DFT results

Crystal & Symmetry & Case & Functional & Remark & ⁶⁷Zn quadrupolar coupling constant C$_Q$ [MHz] & Atomic spin population (Voronoi partitioning) [electrons] \\
\hline
wurtzite ZnO & P63mc & N on O's site, charge 0, spin 1/2, about Cs symmetry, nucleus: Zn with 3 O at 1.96 to 1.98 Å and 1 N at 2.01 Å, 2.01 Å from the atom with the most spin & r²SCAN on HSE06 geometries & its structure isn't quite that of the measured centre & -10.2 & 0.044 \\